Calculated properties

Within DFT (r2SCAN), one Bi interstitial in porous carbon-doped oxide (SiCOH) with a methyl-to-Si ratio of 2/3 (charge state 0, ground-state site in each structural model, averaged over models) (remark: the glass is a bond-switching model) is found to have a Bader charge on the Bi atom of 0.07 e and a net spin moment of 3 Bohr magnetons.